Calculations on orthorhombic B5Mn3W2 in Cmcm with r2SCAN yield a density of 10.35 g cm⁻³, an energy relative to the most stable decomposition products of 30 meV per atom, a cohesive energy (E_coh) of 6.07 eV atom⁻¹ and a density of states at the Fermi level of 0.35 per eV per atom. With PBE, we obtain for trigonal praseodymium oxyselenide in P-3m1 (spin-paired calculation) a density of 6.41 g cm⁻³. In the lab, Pr2O2Se (hexagonal, P-3m1) shows a density of 6.65 g/cm³. Calculations on orthorhombic copper zinc silicon selenide in Pmn21 with r2SCAN yield a density of 5.27 g cm⁻³, an energy relative to the most stable decomposition products of 4 meV per atom and a cohesive energy (E_coh) of 3.49 eV atom⁻¹. In experiments on Cu2ZnSiSe4 (Pmn21), the density is 5.25 g/cm³ (orthorhombic, calculated from lattice parameters). With r2SCAN, we obtain for Mn4Rh2PdAu in Immm a density of 10.38 g cm⁻³, a cohesive energy (E_coh) of 4.37 eV atom⁻¹ and a density of states at the Fermi level of 0.327 per eV per atom. Calculations on Sc2V2O7 in Fd-3m with r2SCAN+U yield a density of 4.43 g cm⁻³ and an energy relative to the most stable decomposition products of 56 meV per atom. Calculations on monoclinic BaCuN in C2/c with r2SCAN+rVV10 yield a density of 5.86 g cm⁻³, an energy relative to the most stable decomposition products of -29 meV per atom and a cohesive energy (E_coh) of 4.24 eV atom⁻¹. With r2SCAN, we obtain for tetragonal CGd2O in I41/amd a density of 8.93 g cm⁻³, a cohesive energy (E_coh) of 6.44 eV atom⁻¹ and a density of states at the Fermi level of 0.076 per eV per atom. With r2SCAN, we obtain for tetragonal Cs2H4Pt in I4/mmm a density of 4.54 g cm⁻³, an energy relative to the most stable decomposition products of -34 meV per atom and a cohesive energy (E_coh) of 2.82 eV atom⁻¹. Calculations on monoclinic I4Tl2Zn in P21 with r2SCAN+rVV10 yield a density of 6.02 g cm⁻³, an energy relative to the most stable decomposition products of 1 meV per atom and a cohesive energy (E_coh) of 2.45 eV atom⁻¹. Calculations on hexagonal Au2Cr in P6/mmm with PBE yield a density of 14.18 g cm⁻³, an energy relative to the most stable decomposition products of 126 meV per atom, a cohesive energy (E_coh) of 3.28 eV atom⁻¹ and a density of states at the Fermi level of 0.35 per eV per atom. With r2SCAN, we obtain for hexagonal PSn3Zr5 in P63/mcm a density of 7.35 g cm⁻³, an energy relative to the most stable decomposition products of -72 meV per atom, a cohesive energy (E_coh) of 5.55 eV atom⁻¹ and a density of states at the Fermi level of 0.42 per eV per atom. Calculations on BaMnPdAs2 in P4/nmm with r2SCAN yield a density of 6.44 g cm⁻³, an energy relative to the most stable decomposition products of 33 meV per atom, a cohesive energy (E_coh) of 3.91 eV atom⁻¹ and a density of states at the Fermi level of 0.39 per eV per atom.